{"compound": "amorphous ternary oxide containing indium and gallium in a mole ratio of 2 to 1", "system": "In atom (bonded to 5 O; 3.55 Å from the defect) at an O vacancy with one H 4.1 Å away (charge -1; as H on metal; the missing O was bonded to 1 In and 2 Ga; the metals nearest to the vacant site are In at 1.6 Å, In at 1.6 Å, In at 2.9 Å, In at 3.2 Å and Ga at 3.5 Å)", "method": "LAK on r2SCAN geometries", "remark": "such values missed their lab check, which had only other elements; a learned potential made the glass; metals trap two of the electrons, and in HSE06 such forms are almost never as stable as charge +1", "quadrupole coupling C_Q of ¹¹⁵In [MHz]": -218}
{"compound": "amorphous ternary oxide containing indium and zinc in a mole ratio of 5 to 1", "system": "In atom (bonded to 5 O; 3.10 Å from the defect) at interstitial H (charge +1; as a hydroxyl; nearest metals In at 2.6 Å, In at 2.7 Å, In at 2.7 Å, In at 2.8 Å and In at 2.8 Å)", "method": "HSE06 on r2SCAN geometries", "remark": "such values missed their lab check, which had only other elements; a learned potential made the glass", "quadrupole coupling C_Q of ¹¹⁵In [MHz]": 227}